| compound | system | functional | remark | initial-state chemical shift of the O 1s binding energy from its mean in the defect-free film [eV] | change in the atom's initial-state O 1s binding energy on introducing the defect [eV] |
|---|---|---|---|---|---|
| InGaZnO4 (amorphous, low density, 5.24 g/cm³) | O atom (neighbours Ga at 1.90 Å (which has 4 O), Zn at 1.96 Å (4 O), Zn at 2.08 Å (3 O), In at 2.23 Å (5 O); 2.67 Å from the defect) at interstitial H (charge -1; as H on metal; nearest metals Zn at 1.6 Å, Zn at 1.7 Å, Ga at 3.0 Å, In at 3.1 Å and Zn at 3.1 Å) | r²SCAN | not checked against measurements; a learned potential made the glass; usually not the lowest form at this charge; includes a lasting rearrangement of the glass; without the cell's charged background, about 0.2 eV higher per unit of positive charge; with the core hole its sign may differ | 0.36 | 0.77 |